Si(111), with one H on each top Si atom, etch step (*Si)3SiH + HBr(g) → (*Si)3SiBr + H2(g) (HBr replacing H), 1.15 nm² cell | ωB97M-V//r²SCAN+rVV10 (remark: not checked against measurements) | ΔE_ads before reaction (negative if bound) -0.12 eV | reaction energy at infinite separation of both reactants and products -0.93 eV | energy of the adsorbed products relative to the separated reactants, before desorption -0.97 eV | ΔE_des of the gaseous product 0.04 eV
α-cristobalite SiO2(101) with 4.9 Q3 silanols (single Si-OH) per nm², reaction O-H* + SiMe2(NMe2)2 → O-SiMe(NMe2)2* + CH4 (first ligand exchange), 1.63 nm² cell | RPBE//r²SCAN+rVV10 (remark: not checked against measurements) | adsorption energy of the reactant before it reacts (negative values mean binding) 0.05 eV | E_rxn (separated products vs. separated reactants) -0.90 eV | best-site reaction energy including product desorption, from separated reactants to separated products (best of the sites found) -1.22 eV | E(adsorbed products) − E(separated reactants), before desorption -0.74 eV | energy of desorption of the gaseous product -0.15 eV